First-principles data

Compound  Space group  Theory  Onset of direct absorption at 1 per μm [eV]  Calculated onset above band gap [eV]  Onset of direct absorption at 10 per μm [eV]  Direct absorption at 589 nm [per μm]  Efficiency of an ideal solar cell 0.5 μm thick by direct absorption [%]
Sr$_3$MnSi$_2$O$_8$  P-3m1  r2SCAN+U shifted to the HSE06 gap  5.91  0.94  6.95  0.00  0.0